Simulation summary

compound & case & theory & remark & thermochemical threshold energy at 0 K [eV] \\
\hline
the gas-phase ion-pair formation e⁻ + ZnCl(hfac) → Zn(hfac)⁺ + Cl⁻ + e⁻ & hfac: hexafluoroacetylacetonato & ωB97M-V//ωB97X-D3(BJ) & not checked against measurements & 8.69 \\
polar dissociation of an isolated SnF$_3$Br molecule to SnF$_2$Br⁺ and F⁻ by electron impact & - & r2SCAN-D4//ωB97X-D3(BJ) & not checked against measurements & 10.57 \\
the gas-phase dissociative ionization e⁻ + GaCl2(OSiMe3) → GaCl2 + OSiMe3⁺ (rearranged) + 2 e⁻ & - & PBE0-D3(BJ)//ωB97X-D3(BJ) & not checked against measurements & 10.29 \\
gas-phase ion-pair formation e⁻ + Rh(C5Me5)(CO)2 → Rh(C5Me5)(CO)⁻ + CO⁺ + e⁻ & - & ωB97M-V//ωB97X-D3(BJ) & not checked against measurements & 15.14 \\